rev-vdW-DF2 run on scission of surface-bound CH₃CH into surface-bound CH₃ and CH on the Al/Ru termination of RuAl(110) finished: r‡(C–C), breaking bond = 1.98 angstrom, abs(ν_imag) at the TS, rigid slab = 509 cm-1, q_ads(TS), net Bader charge = -0.69 e, ZPE correction to the forward barrier = -0.05 eV